DFT results

beta-Si₃N₄, interstitial K atom, in the lowest form on its migration path by PBEsol (remark: not checked against measurements) -> relaxation volume ΔV_rel of the +1 charge state, Fermi energy at the valence band edge 5.3 Å^3, Ω_rel for q = +1 with E_F at the conduction-band minimum 7.4 Å^3
alpha-Al₂O₃, interstitial Si atom, in the lowest form on its migration path by HSE06 (remark: not checked against measurements) -> relaxation volume in charge state 0 27.9 Å^3
zinc-blende GaAs in F-43m, interstitial As, in its lowest form at each charge by r2SCAN -> relaxation volume in charge state 0 27.0 Å^3, (dE_f/dε_∥)_min over orientations, (001) biaxial strain, tension positive, q = 0 -152 meV/%, maximum dE_f/dε over defect orientations for biaxial tensile strain in the (001) plane, charge state 0 -116 meV/%, strain derivative of the defect formation energy for uniaxial stress along [110] (tensile strain positive), charge state 0, minimum over defect orientations -110 meV/%, rate of change of the formation energy with uniaxial-stress tensile strain along [110], q = 0, highest value over orientations -4 meV/%
wurtzite GaN in No. 186, Al at the Ga position, in its lowest form at each charge by r2SCAN (remark: not checked against measurements) -> relaxation volume in charge state 0 -2.0 Å^3, formation energy sensitivity to equibiaxial tensile strain in the (001) plane for the defect with charge 0, ∂E_form/∂ε 34 meV/%, dE_f/dε (uniaxial stress ∥ [100], tensile ε > 0, q = 0) 11 meV/%
ZnGaInO₄ in No. 10, interstitial F atom adjacent to an interstitial H atom, with its cations ordered, in its lowest form at each charge by DD-r²SCAN (remark: not checked against measurements) -> relaxation volume in charge state 0 12.0 Å^3, formation energy sensitivity to equibiaxial tensile strain in the (001) plane for the defect with charge 0, ∂E_form/∂ε -258 meV/%, dE_f/dε (uniaxial stress ∥ [100], tensile ε > 0, q = 0) -74 meV/%
Si₂N₂O in No. 36, B at the Si position, in its lowest form at each charge by r2SCAN (remark: not checked against measurements) -> relaxation volume ΔV_rel of the +1 charge state, Fermi energy at the valence band edge -11.3 Å^3, Ω_rel for q = +1 with E_F at the conduction-band minimum -0.7 Å^3
α-quartz SiO₂, Pt at the Si position, in its lowest form at each charge by r2SCAN (remark: not checked against measurements) -> relaxation volume in charge state 0 26.2 Å^3
W5Si3 in I4/mcm, Si vacancy, site of multiplicity 8 and symmetry m.2m by r2SCAN -> relaxation volume in a 128-site supercell -4.6 Å^3
HfO2 in Pca21, N on O's site, in its lowest form at each charge by HSE06 (remark: not checked against measurements) -> relaxation volume ΔV_rel of the +1 charge state, Fermi energy at the valence band edge 4.7 Å^3, Ω_rel for q = +1 with E_F at the conduction-band minimum 6.2 Å^3, strain derivative of the defect formation energy, dE_f/dε, for biaxial tension in the (001) plane, q = +1, E_F at the VBM -49 meV/%, ∂E_form/∂ε for [100] uniaxial loading with free lateral relaxation, tensile strain positive, charge +1, Fermi energy at the VBM 20 meV/%
α-Ta, substitutional W by PBEsol (remark: this method missed its lab check) -> relaxation volume ΔV_rel -2.3 Å^3, rate of change of formation energy with (110) in-plane biaxial tensile strain 29 meV/%, strain derivative of the defect formation energy under uniaxial tension along [100] 8 meV/%
baddeleyite (ZrO₂), N at the O position adjacent to a vacancy on the O sublattice, in its lowest form at each charge by HSE06 (remark: not checked against measurements) -> relaxation volume in charge state 0 -0.1 Å^3
rock salt TiN, Ir at the Ti position by PBEsol (remark: not checked against measurements) -> relaxation volume ΔV_rel 2.0 Å^3, rate of change of formation energy with (001) in-plane biaxial tensile strain -61 meV/%, strain derivative of the defect formation energy under uniaxial tension along [100] -26 meV/%
Al5W in P6322, interstitial W by r2SCAN (remark: a host atom left its site as it relaxed; may depend on the cell's size) -> relaxation volume in a 216-site supercell 26.9 Å^3, d_min(defect–Al) 2.35 Å
c-Si, substitutional N adjacent to substitutional Sn, in its lowest form at each charge by DD-r²SCAN -> relaxation volume in charge state 0 -11.5 Å^3, formation energy sensitivity to equibiaxial tensile strain in the (001) plane for the defect with charge 0, ∂E_form/∂ε 90 meV/%, strain derivative of the defect formation energy for uniaxial stress along [110] (tensile strain positive), charge state 0, minimum over defect orientations -1 meV/%, rate of change of the formation energy with uniaxial-stress tensile strain along [110], q = 0, highest value over orientations 85 meV/%
4H-SiC in No. 186, Cl at the C position, in its lowest form at each charge by HSE06 (remark: the spin is unsure; not checked against measurements) -> relaxation volume ΔV_rel of the +1 charge state, Fermi energy at the valence band edge 11.7 Å^3, Ω_rel for q = +1 with E_F at the conduction-band minimum 12.1 Å^3, strain derivative of the defect formation energy, dE_f/dε, for biaxial tension in the (001) plane, q = +1, E_F at the VBM -371 meV/%, strain derivative of the defect formation energy for uniaxial stress along [100] (tensile strain positive), charge state +1, E_F at the VBM, minimum over defect orientations -160 meV/%, upper limit over orientations of the formation energy vs. tensile strain slope, uniaxial stress along [100], charge +1, Fermi energy at the valence band edge -120 meV/%
fcc Ag, substitutional Fe by RPBE (remark: a doubtful electronic state; the same calculation in PBEsol missed its lab check) -> relaxation volume ΔV_rel -4.7 Å^3, rate of change of formation energy with (111) in-plane biaxial tensile strain 25 meV/%, strain derivative of the defect formation energy under uniaxial tension along [100] 4 meV/%